Computed values

* BaAg2P4 in Fddd: r2SCAN+rVV10 formation energy per atom -0.46 eV/atom
* Ti2SeS2 in P-1: r2SCAN D_calc 4.25 g/cm³, E_coh 5.09 eV/atom, density of states at the Fermi energy 0.461 per eV per atom
* cubic Th3P4 in I-43d, cubic: r2SCAN+rVV10 D_calc 8.42 g/cm³, energy relative to the most stable decomposition products -103 meV per atom, E_coh 6.39 eV/atom [expt.: density = 8.44 g/cm³ (cubic, 298 K)]
* SrHgO2 in R-3m: HSE06 computed bandgap 3.97 eV